Simulation summary

Ni-on-Ni(111) thermal ALD (pulse sequence: Ni(acac)2, O2, CH3OH), doses: 10 Pa for 2 s then 100 Pa for 10 s then 100 Pa for 10 s, with 5 s purges, acac: acetylacetonate by a mean-field microkinetic model on optB88-vdW//rev-vdW-DF2 (worse than guessing on published processes) (remark: this model missed its lab check; the model has no sink for the precursor's carbon, so any that stays limits growth; saturation is unsure, as dense layers rebuild the surface; no growth of Ni, with solid NiO favoured; that may be false, as this functional puts deposition too far uphill) -> net Ni growth per cycle (100 °C) 0.00 atoms/nm²